θ-Al₂O₃, Zr at the Al position (Zr_Al) (4-fold site), site fraction 1/12; PBEsol; total spin magnetic moment of the cell 1 μB; highest spin moment of any atom 0.900 μB
YOCl (space group P4/nmm), neutral Y vacancy defect (Vac_Y), 24-atom supercell; LDA; total spin magnetic moment of the cell 3 μB; highest spin moment of any atom 0.397 μB
TeSO6 (space group R-3), Nb substituting for Te, 1 in 4; rev-vdW-DF2; total spin magnetic moment of the cell 0.992 μB; highest spin moment of any atom 0.056 μB
InSb (space group P3m1), Pb at the In position (Pb_In), site fraction 1/18; PBEsol (remark: doubtful); total spin magnetic moment of the cell 0.230 μB; highest spin moment of any atom 0.020 μB
GeTi₃O₈ (space group C222), N at the O position (N_O) (site 1 of 3), 12.5% N doping; PBE0; total spin magnetic moment of the cell 1 μB; highest spin moment of any atom 0.549 μB
InGa₃Se₄ (space group P2₁/m), neutral Ga vacancy defect (Vac_Ga) (site 2 of 3), 32-atom supercell; r2SCAN+D3(BJ)-ATM (remark: doubtful: the moment doesn't fit the electron count, so bands are partly filled on this k-mesh); total spin magnetic moment of the cell 0.656 μB; highest spin moment of any atom 0.100 μB
orthorhombic MgSiN2 (space group Pna21), B substituting for Si, 25% B; revPBE; total spin magnetic moment of the cell 0.998 μB; highest spin moment of any atom 0.095 μB
SnGe₃Si₂N₈ (space group Pm), neutral Ge vacancy defect (Vac_Ge) (site 3 of 3), 28-atom supercell; LDA; total spin magnetic moment of the cell 4 μB; highest spin moment of any atom 1.045 μB
HfZrGe₂O₈ (space group I4̄), P at the O position (P_O) (site 1 of 2), site fraction 1/16; revTPSS; total spin magnetic moment of the cell 1 μB; highest spin moment of any atom 0.123 μB
NaMnSb (space group P4/nmm), Cr at the Mn position (Cr_Mn), site fraction 1/8; PBEsol (remark: doubtful: the moment doesn't fit the electron count, so bands are partly filled on this k-mesh); total spin magnetic moment of the cell 0.750 μB; highest spin moment of any atom 3.566 μB
BiSbTe₃, neutral antisite Bi on the Te sublattice (Bi_Te) (next to 3 Bi and 3 Sb) in a sheet, 20-atom supercell; SCAN (remark: doubtful: the moment doesn't fit the electron count, so bands are partly filled on this k-mesh); total spin magnetic moment of the cell 0.778 μB; highest spin moment of any atom 0.114 μB
beta-Li₃PO₄, neutral P vacancy defect (Vac_P), 32-atom supercell; revPBE+D3(BJ); total spin magnetic moment of the cell 5 μB; highest spin moment of any atom 1.159 μB